{"compound": "gaseous PtBr4⁻", "system": "doublet, anion of: platinum tetrabromide", "method": "ωB97X-D3(BJ)", "net atomic charge of platinum in the Hirshfeld scheme [e]": 0.26, "algebraically smallest Hirshfeld charge of an individual bromine atom [e]": -0.38, "maximum Hirshfeld partial charge among the Br atoms [e]": -0.25, "Hirshfeld ρs(Pt)": 0.62, "lowest Hirshfeld spin population on a single Br atom": 0.00, "maximum Hirshfeld atomic spin population for Br": 0.20}
{"compound": "gaseous PtCl4⁻", "system": "doublet, anion of: platinum tetrachloride", "method": "ωB97X-D3(BJ)", "net atomic charge of platinum in the Hirshfeld scheme [e]": 0.34, "algebraically smallest Hirshfeld charge of an individual chlorine atom [e]": -0.40, "maximum Hirshfeld partial charge among the Cl atoms [e]": -0.27, "Hirshfeld ρs(Pt)": 0.66, "lowest Hirshfeld spin population on a single Cl atom": -0.01, "maximum Hirshfeld atomic spin population for Cl": 0.18}
{"compound": "gaseous PtOBr⁻", "system": "triplet, anion of: bromooxoplatinum", "method": "ωB97X-D3(BJ)", "net atomic charge of platinum in the Hirshfeld scheme [e]": -0.10, "net atomic charge of oxygen in the Hirshfeld scheme [e]": -0.43, "net atomic charge of bromine in the Hirshfeld scheme [e]": -0.47, "Hirshfeld ρs(Pt)": 1.02, "Hirshfeld ρs(O)": 0.86, "Hirshfeld ρs(Br)": 0.12}
{"compound": "gaseous PtBr⁺", "system": "triplet, cation of: platinum monobromide", "method": "ωB97X-D3(BJ)", "net atomic charge of platinum in the Hirshfeld scheme [e]": 0.73, "net atomic charge of bromine in the Hirshfeld scheme [e]": 0.27, "Hirshfeld ρs(Pt)": 1.32, "Hirshfeld ρs(Br)": 0.68}
{"compound": "gaseous PtCl(CO)⁻", "system": "singlet, anion of: carbonylchloroplatinum", "method": "ωB97X-D3(BJ)", "net atomic charge of platinum in the Hirshfeld scheme [e]": -0.20, "net atomic charge of chlorine in the Hirshfeld scheme [e]": -0.49, "Hirshfeld (stockholder) charge of bound CO [e]": -0.31}
{"compound": "gaseous PtOBr2", "system": "name: dibromooxoplatinum", "method": "ωB97X-D3(BJ)", "remark": "a ground state's spin is unsure", "net atomic charge of platinum in the Hirshfeld scheme [e]": 0.49, "net atomic charge of oxygen in the Hirshfeld scheme [e]": -0.13, "Hirshfeld charge q(Br) per atom [e]": -0.18, "Hirshfeld ρs(Pt)": 0.80, "Hirshfeld ρs(O)": 0.97, "Hirshfeld spin density on each bromine atom": 0.11}
{"compound": "gaseous Pt(CO)2⁻", "system": "doublet, anion of: dicarbonylplatinum", "method": "ωB97X-D3(BJ)", "net atomic charge of platinum in the Hirshfeld scheme [e]": -0.28, "Hirshfeld fragment charge of each CO ligand [e]": -0.36, "Hirshfeld ρs(Pt)": 0.18, "Hirshfeld spin population ρs of each carbonyl": 0.41}
{"compound": "gaseous PtI3⁺", "system": "triplet, rearranged, cation of: platinum triiodide", "method": "ωB97X-D3(BJ)", "remark": "a ground state's spin is unsure", "net atomic charge of platinum in the Hirshfeld scheme [e]": 0.22, "algebraically smallest Hirshfeld charge of an individual iodine atom [e]": 0.23, "maximum Hirshfeld partial charge among the I atoms [e]": 0.29, "Hirshfeld ρs(Pt)": 0.45, "lowest Hirshfeld spin population on a single I atom": 0.40, "maximum Hirshfeld atomic spin population for I": 0.74}
{"compound": "gaseous PtS2", "system": "name: platinum disulfide", "method": "ωB97X-D3(BJ)", "net atomic charge of platinum in the Hirshfeld scheme [e]": 0.14, "Hirshfeld charge q(S) per atom [e]": -0.07}
{"compound": "gaseous Pt(CO)2(OH2)⁺", "system": "doublet, cation of: aquadicarbonylplatinum", "method": "ωB97X-D3(BJ)", "remark": "a structure keeps a stray imaginary mode", "net atomic charge of platinum in the Hirshfeld scheme [e]": 0.40, "minimum Hirshfeld charge on a single CO ligand [e]": 0.15, "Hirshfeld charge of the most positive CO ligand [e]": 0.16, "Hirshfeld charge on the aqua ligand [e]": 0.29, "Hirshfeld ρs(Pt)": 0.73, "min. Hirshfeld spin on one CO ligand": 0.11}
{"compound": "gaseous PtH2⁻", "system": "doublet, anion of: platinum dihydride", "method": "ωB97X-D3(BJ)", "net atomic charge of platinum in the Hirshfeld scheme [e]": -0.57, "Hirshfeld charge q(H) per atom [e]": -0.22, "Hirshfeld ρs(Pt)": 0.78, "Hirshfeld spin density on each hydrogen atom": 0.11}
{"compound": "gaseous PtMe", "system": "name: methylplatinum", "method": "ωB97X-D3(BJ)", "net atomic charge of platinum in the Hirshfeld scheme [e]": 0.13, "total Hirshfeld charge of the methyl group [e]": -0.13, "Hirshfeld ρs(Pt)": 0.94, "Hirshfeld spin population of the methyl group": 0.06}
{"compound": "gaseous Pt(CO)3(PH3)⁺", "system": "doublet, cation of: tricarbonyl(phosphine)platinum", "method": "ωB97X-D3(BJ)", "net atomic charge of platinum in the Hirshfeld scheme [e]": 0.28, "minimum Hirshfeld charge on a single CO ligand [e]": 0.11, "Hirshfeld charge of the most positive CO ligand [e]": 0.13, "phosphine ligand charge (Hirshfeld) [e]": 0.38, "Hirshfeld ρs(Pt)": 0.45, "min. Hirshfeld spin on one CO ligand": 0.13}
{"compound": "gaseous Pt(CO)2(PH3)⁺", "system": "doublet, cation of: dicarbonyl(phosphine)platinum", "method": "ωB97X-D3(BJ)", "net atomic charge of platinum in the Hirshfeld scheme [e]": 0.28, "Hirshfeld fragment charge of each CO ligand [e]": 0.15, "phosphine ligand charge (Hirshfeld) [e]": 0.42, "Hirshfeld ρs(Pt)": 0.59, "Hirshfeld spin population ρs of each carbonyl": 0.11, "Hirshfeld spin population summed over the atoms of the phosphine ligand": 0.18}
{"compound": "gaseous Pt(CO)2(CNMe)⁻", "system": "doublet, anion of: dicarbonyl(methyl isocyanide)platinum", "method": "ωB97X-D3(BJ)", "net atomic charge of platinum in the Hirshfeld scheme [e]": -0.02, "Hirshfeld fragment charge of each CO ligand [e]": -0.30, "Hirshfeld charge on the methyl isocyanide ligand [e]": -0.37, "Hirshfeld ρs(Pt)": 0.15, "Hirshfeld spin population ρs of each carbonyl": 0.18, "Hirshfeld spin population on the methyl isocyanide ligand": 0.49}
{"compound": "gaseous Pt(PF3)4", "system": "name: tetrakis(trifluorophosphine)platinum", "method": "ωB97X-D3(BJ)", "net atomic charge of platinum in the Hirshfeld scheme [e]": -0.01, "Hirshfeld charge on each trifluorophosphine ligand [e]": 0.00}